Crystal & Space group & Case & Theory & Result \\
\hline
RbPb$_{2}$I$_{5}$ & I4/mcm & - & DFT (PBEsol) & lattice constant a 8.864 Å; lattice constant c 15.47 Å \\
HfWO4 & Pc & - & DFT (PBEsol) & lattice constant a 5.004 Å; lattice constant b 5.011 Å; lattice constant c 5.284 Å; density 10.94 g/cm³; mean distance to the nearest neighbour 2.039 Å; β of the conventional cell 102.5 ° \\
Hf$_{2}$Ta$_{2}$NbC$_{5}$ & C2/m & C-site S (next to 1 Hf, 2 Nb and 3 Ta), 1 in 15 & r2SCAN meta-GGA & lattice constant a 10.75 Å; lattice constant b 3.232 Å; lattice constant c 7.930 Å; mean distance from the doped site to its 6 nearest neighbours 2.480 Å; change in volume per atom 2.959 % \\
InAlSb2 & P-4m2 & - & DFT (PBEsol) & lattice constant a 4.481 Å; lattice constant c 6.338 Å; density 5.027 g/cm³; mean distance to the nearest neighbour 2.716 Å; mean distance from Al to its 4 nearest neighbours 2.687 Å \\